* the aqueous oxidation of the Si-H bond of Si(SiH3)3-H (a cluster model of silicon) by H2O2 with HCl, 3 further explicit waters, etchant at 1 mol/L, its parts already together, one-step oxidation: ωB97M-V/SMD//B3LYP-D4 (remark: this method missed its lab check) Gibbs energy of the reactant complex relative to the separated reactants (25 °C) 28.8 kJ/mol, Gibbs energy of the product complex relative to the separated reactants (25 °C) -390.6 kJ/mol
* tetragonal (P4mm) PbTiO<sub>3</sub>(001) sandwiched between short-circuited Pt(001) electrodes, 25 cation planes thick, ending in TiO2, fcc Pt strained to fit the film, abrupt single-domain model, planes counted from the interface that the polarization points away from: r2SCAN+rVV10 (remark: not checked against measurements) mean cation Bader charge in cation plane 25 2.12 e
* ScAg2 in I4/mmm, r2SCAN structure: r2SCAN + SOC + Boltzmann transport with a constant mean free path (remark: not checked against measurements) transverse orbital magnetoresistance Δρ/ρ (averaged over three axes, with field times mean free path at 100 T nm) 0.42 %, transverse orbital magnetoresistance Δρ/ρ (averaged over three axes, with field times mean free path at 1000 T nm) 18 %, longitudinal orbital magnetoresistance Δρ/ρ (averaged over three axes, with field times mean free path at 100 T nm) 0.23 %, longitudinal orbital magnetoresistance Δρ/ρ (averaged over three axes, with field times mean free path at 1000 T nm) 10 %
* gaseous Ni(CO)3(PH3), name: tricarbonyl(phosphine)nickel: r2SCAN-D4//ωB97X-D3(BJ) (remark: not checked against measurements) adiabatic electron affinity (the anion is in loosely held pieces) 0.50 eV, anion vertical detachment energy (the anion is in loosely held pieces) 1.54 eV